DFT results

ordered In₀.₇₅Ga₀.₂₅P (space group I4̄2m, no. 121) / r²SCAN / C33: 106.8 GPa / C44: 51.73 GPa / Poisson's ratio (Voigt–Reuss–Hill average): 0.270 / Vickers hardness (empirical model): 5.940 GPa / longitudinal acoustic velocity (polycrystalline average): 5.205 km/s / shear sound speed (polycrystalline): 2.922 km/s
BeLi₂Se₄Sn (space group I4̄, no. 82), at a pressure of 0.5 GPa / SG4 / volume: 22.3 Å³ per atom
CrRh4 (space group I4/m) / PBEsol+SOC / electronic DOS in a window of about ±0.2 eV centered on the Fermi energy: 1.117 states/eV per atom / largest on-site spin moment: 1.989 μB / maximum on-site orbital magnetic moment (absolute value): 0.018 μB
HgPb2SnS4 (space group C2/m) / r²SCAN / ΔEf: -0.46 eV/atom
Cr₂Ta₅V (space group I4/mmm, no. 139), ε_biax = +3% in the (110) plane / r²SCAN / lattice parameter a: 4.429 Å / lattice parameter c: 13.30 Å / volumetric mass density: 13.51 g/cm^3 / average nearest-neighbor distance: 2.731 Å / shortest Ta nearest-neighbour distance: 2.695 Å / d_max from Ta to its first coordination shell: 3.562 Å
HfS₈Sn₂Ti (space group P2/m, no. 10) / r2SCAN+D3(BJ) / ΔEf: -1.09 eV/atom
BiIn₂Se (space group R3̄m, no. 166), at the lattice parameters of In₂BiTe / r²SCAN / electronic DOS in a window of about ±0.2 eV centered on the Fermi energy: 0.412 states/eV per atom / average vF: 8.440 10⁵ m/s / Hill-averaged shear modulus GH: 10.94 GPa / VRH-averaged elastic modulus E: 29.51 GPa / C11: 44.27 GPa / C12: 29.01 GPa
Mn3Pt (space group P-4m2) / GGA-PBEsol / volumetric mass density: 11.86 g/cm^3 / average nearest-neighbor distance: 2.572 Å / lattice parameter a: 3.660 Å / lattice parameter c: 3.762 Å / average distance from the Pt site to its 12 nearest neighbors: 2.613 Å